First-principles data

tetragonal Ba₄P₂S [I4̄2d] was studied in r2SCAN+rVV10, where its net magnetization equals 0.00 μB per atom.

Within r2SCAN, orthorhombic Fe₂Ge₂Sr [Pmmn] is found to have a net magnetization of 0.00 μB per atom.

tetragonal KNbO₆SrTc [P4mm] was studied in r2SCAN, where its net magnetization equals 0.00 μB per atom.

Within r2SCAN, double perovskite CuIrO₆Sr₂ is found to have a theoretical density of 7.16 g/cm^3 and a DOS(EF) of 0.16 per eV per atom.

tetragonal As₄KLaMn₄ [P4/mmm] was studied in r2SCAN, where its formation energy from the elements equals -0.81 eV atom⁻¹.

Cd(NH3)I2 [Cm] was studied in optB86b-vdW, where its theoretical density equals 4.40 g/cm^3 and its energy relative to the most stable decomposition products equals -12 meV/atom.

Within r2SCAN, KBa2Bi2O7 [I4mm] is found to have a formation energy from the elements of -1.90 eV atom⁻¹.

Within PBE, LiNbO3-type FeO₃Sc is found to have a formation energy from the elements of -2.36 eV atom⁻¹.

trigonal CaCuI₃ [P3̄m1] was studied in r2SCAN+rVV10, where its volume per atom equals 34.2 A^3/atom.

Within r2SCAN, cubic AlLiPt₂ [Fm3̄m] is found to have a theoretical density of 13.27 g/cm^3, an E_coh of 5.13 eV atom⁻¹ and a DOS(EF) of 0.48 per eV per atom.

Within HSE06, trigonal ordered BaZr₀.₅Ti₀.₅S₃ [P3m1] is found to have a calculated band-gap energy of 0.44 eV.

Within r2SCAN, NaMgAgC4 [R3m] is found to have a volume per atom of 18.5 A^3/atom.